Al₆N₂P₂SbAs (space group P1)
functional: PET-OMAD-S (machine-learned potential)
bulk modulus: 94 GPa

SrHg₃Ga (space group I4mm)
functional: r2SCAN meta-GGA
volume: 25.4 Å³ per atom

Ti₆Mn₄CoPd (space group I4/mmm)
functional: r2SCAN meta-GGA
formation energy: -0.26 eV per atom

MgCdO2 (space group R-3m)
functional: B3PW91
calculated smallest direct gap: 3.680 eV

Sr2CN2F2 (space group P-3m1), -1% uniaxial strain along [1-100]
functional: SevenNet-l3i5 (machine-learned potential)
lowest optical phonon at the zone centre (negative if imaginary): 72.47 cm⁻¹

ScRuNiIn (space group F4̄3m)
functional: r2SCAN meta-GGA
density: 8.423 g/cm³
mean distance to the nearest neighbour: 2.735 Å
lattice constant a: 6.316 Å
mean distance from the In site to its 8 nearest neighbours: 2.735 Å

HgZn₄Te₅ (space group I4̄m2)
functional: DFT-LDA
mean electron effective mass: 0.04 electron masses

W3Ni2 (space group C2/m)
functional: r2SCAN meta-GGA
calculated band gap: 0.00 eV

In₃Ga₂P₄Sb (space group Cm)
functional: HSE06 hybrid DFT
highest zone-centre vibration of the computed cell: 359.9 cm⁻¹
energy of mixing from In5P4Sb and Ga5P4Sb in the Cm structure: 2.376 meV/atom

LaInSi2 (space group P-3m1)
functional: r2SCAN meta-GGA
volume: 23.8 Å³ per atom

CuSbSe (space group Pnma)
functional: BLYP
calculated band gap: 0.00 eV

DyRuSi₃ (space group I4mm)
functional: r2SCAN meta-GGA
volume: 16.9 Å³ per atom

CsInTe (space group P3m1)
functional: AK13
mean electron effective mass: 0.46 electron masses

Ga3PAsSb (space group C222)
functional: DFT (PBEsol)
bulk modulus: 66 GPa

Sn₃TeS₃Se₂ (space group Cm)
functional: HSE06+D3(BJ)
calculated smallest direct gap: 0.602 eV

Sn₅S₂Se₂Te (space group R3m), ε_biax = -1.2% in the (101̄0) plane
functional: HSE06 hybrid DFT
volume: 27.2 Å³ per atom

BaAuGa₃ (space group I4mm)
functional: r2SCAN-L
volume: 23.0 Å³ per atom

InGaNSb (space group P2₁/m)
functional: HSE06 hybrid DFT
density of states within about 0.2 eV of the Fermi level: 0.198 states/eV per atom

FeHCl₆ (space group C2/m), pressurized to 2 GPa
functional: DFT-LDA
net magnetic moment: 0.00 μB per atom

anti-rutile dititanium nitride
functional: HSE06 hybrid DFT
density of states within about 0.4 eV of the Fermi level: 0.347 states/eV per atom

Ti2AgAl3 (space group P3m1)
functional: r2SCAN meta-GGA
resistivity at 300 K: 51.6 μΩ cm

Li₂AuCl (space group Fm3̄m)
functional: DFT-LDA
volume: 16.6 Å³ per atom

Ba2CuO2F (space group R-3m)
functional: DFT (PBEsol)
calculated band gap: 2.24 eV

Pt5GaP (space group P4/mmm), -1.5% uniaxial strain along [110]
functional: rMS-RPBEl
density of states within about 0.2 eV of the Fermi level: 0.177 states/eV per atom
energy relative to the unstrained cell: 3.808 meV/atom
uniaxial stress, positive in tension: -5.542 GPa